Calculated properties

Crystal  Space group  Functional  Result
orthorhombic SrScAsO  Pmc21  r2SCAN meta-GGA  volume per atom 24.8 A^3/atom
hexagonal SrNi6Si4  P-6m2  r2SCAN meta-GGA  N_4d(EF) of Sr in states/(eV·Sr atom) 0.42; N_3d(EF) of Ni in states/(eV·Ni atom) 0.47; N_3p(EF) of Si in states/(eV·Si atom) 0.28